DFT results

At the vdW-DF-cx+U+SOC level, cubic GdAg2In in No. 225 shows a net magnetic moment μ of 1.79 μ_B/atom. At the MS-B86bl level, tetragonal VNi in No. 141 shows a net magnetic moment μ of 0.74 μ_B/atom. At the DFT (LDA) level, tetragonal Co2FePd in No. 129 shows a net magnetic moment μ of 1.57 μ_B/atom. At the DFT-HSE06 level, tetragonal Pu2Pd2In in No. 127 (remark: not the ground state) shows a net magnetic moment μ of 2.12 μ_B/atom. According to DFT-PBEsol, orthorhombic Zr3VO in No. 63 (AFM, alternating (001) planes) has a net magnetic moment μ of 0.00 μ_B/atom. At the TPSS level, rhombohedral TiVO3 in No. 161 (remark: not the ground state) shows a net magnetic moment μ of 0.59 μ_B/atom. At the DFT-PBEsol level, monoclinic Fe2Pt2Pd5 in No. 12 (FM spin arrangement) shows a net magnetic moment μ of 0.91 μ_B/atom. Measurements on unstrained Fe2O3 (γ, spinel, Fd-3m) find a saturation moment per atom of 0.46 μB. According to DFT-PBEsol, Rh2O3(II)-type ferric oxide (ε_[100] = +1%, uniaxial) has a net magnetic moment μ of 0.40 μ_B/atom. At the rSCAN level, tetragonal Rb2MgMnF6 in No. 123 (remark: not the ground state) shows a net magnetic moment μ of 0.50 μ_B/atom. At the optB88-vdW level, rhombohedral HfZrVTe6 in No. 146 shows a net magnetic moment μ of 0.18 μ_B/atom. At the DFT-r2SCAN level, cubic WIrCoCu in No. 216 (under an applied pressure of 2 GPa) shows a net magnetic moment μ of 0.30 μ_B/atom. In experiments on FePd3 (Pm-3m), the saturation moment per atom is 1.06 μB (Cu3Au type, 300 K). According to DFT (LDA), L12 FePd3 in Pm-3m has a net magnetic moment μ of 1.06 μ_B/atom. According to DFT-PBEsol, tetragonal Rh2CoAl3 in No. 123 has a net magnetic moment μ of 0.04 μ_B/atom. According to DFT-HSE06, tetragonal Ti2MnPt2CoAl2 in No. 115 has a net magnetic moment μ of 0.25 μ_B/atom. At the vdW-DF2 level, VPSiO in Pmc21 (remark: not the ground state) shows a net magnetic moment μ of 0.10 μ_B/atom. At the DFT (LDA) level, cubic MgZrIrCo in No. 215 shows a net magnetic moment μ of 0.09 μ_B/atom. At the mBEEF level, CuSiF6 in P-31c shows a net magnetic moment μ of 0.12 μ_B/atom. At the DFT-r2SCAN level, trigonal RbCrTeO6 in No. 149 (under an applied pressure of 5 GPa) shows a net magnetic moment μ of 0.11 μ_B/atom. According to GAM, MnAlSn in P4/nmm (spins up-down-up-down) has a net magnetic moment μ of 0.00 μ_B/atom. According to DFT-HSE06, rhombohedral PbVF6 in No. 148 (same cell size and shape as PbMoF6) has a net magnetic moment μ of 0.12 μ_B/atom. According to DFT-r2SCAN, MnV4Co2Pd in I4/mmm (remark: doubtful) has a net magnetic moment μ of 0.78 μ_B/atom. According to MVS, orthorhombic CuCo5 in No. 65 has a net magnetic moment μ of 1.55 μ_B/atom. At the GAM level, Sc2MnCuCd4 in Amm2 shows a net magnetic moment μ of 0.42 μ_B/atom. According to DFT-r2SCAN, tetragonal Y2Ni3MnGe4 in No. 115 (-2.4% (001) biaxial strain, out-of-plane dimension fixed) has a net magnetic moment μ of 0.35 μ_B/atom. According to vdW-DF-C09, monoclinic CrPd2Zn6 in No. 12 (same cell size and shape as CrPd2Au6) has a net magnetic moment μ of 0.45 μ_B/atom. At the DFT-r2SCAN level, tetragonal Sc4ZrFe5 in No. 123 (under an applied pressure of 6 GPa) (remark: doubtful: the run may have ended in a false, metastable or unconverged electronic or spin state) shows a net magnetic moment μ of 0.40 μ_B/atom. At the DFT-HSE06 level, orthorhombic AgFe2SbTe4 in No. 39 ((001) in-plane biaxial strain of +2.4%) shows a net magnetic moment μ of 0.00 μ_B/atom. According to optB88-vdW, rhombohedral CoCu6 in No. 148 has a net magnetic moment μ of 0.19 μ_B/atom. According to LDA+U, NaPuCO5 in P63/mmc (+3.6% biaxial strain in the (11-20) plane) has a net magnetic moment μ of 0.38 μ_B/atom. According to r2SCAN+rVV10, orthorhombic Mn2Zn5Ga in No. 55 has a net magnetic moment μ of 0.76 μ_B/atom. According to r2SCAN+rVV10, tetragonal FeCu3 in No. 139 (same cell size and shape as FeIr3) has a net magnetic moment μ of 0.83 μ_B/atom. According to DFT (LDA), cubic Pb2CrWO6 in No. 225 (ε_[110] = +1.6%, uniaxial) has a net magnetic moment μ of 0.20 μ_B/atom.